Computed values

Y4AsO4Cl [P2/m], +1% uniaxial strain along [010]
functional: LDA
electron effective mass: 0.64 m₀

AlInGa6As8 [I-42m], +0.5% uniaxial strain parallel to [100]
functional: LDA
electron effective mass: 0.03 m₀

Ge5SSe2Te2 [P1]
functional: r2SCAN
electron effective mass: 0.26 m₀

LiCO2 [P21/c]
functional: GLLB-SC
remark: doubtful
electron effective mass: 3.45 m₀

Sn2GeSiO8 [C2/m]
functional: PBEsol
electron effective mass: 0.19 m₀

indium niobate [Cmmm], under biaxial strain of -1% in the (001) plane
functional: PBEsol
electron effective mass: 0.67 m₀

mercury(I) bromide [I4/mmm]
functional: r²SCAN+D3(BJ)
electron effective mass: 0.35 m₀

AlGaO3 [R-3], under biaxial strain of +3% in the (0001) plane
functional: PBEsol
electron effective mass: 0.29 m₀

c-sodium thioantimonate, external pressure of 2 GPa
functional: PBEsol+D3(BJ)
electron effective mass: 0.72 m₀

Sn2S3Se [Cm], at 1.5 GPa
functional: r²SCAN+D3(BJ)
remark: doubtful
electron effective mass: 0.34 m₀

ScGe2SbS5 [P3m1]
functional: LDA
remark: doubtful
electron effective mass: 0.73 m₀

Cd4SeTe3 [Cm], under biaxial strain of +1.2% in the (100) plane
functional: PBE
electron effective mass: 0.05 m₀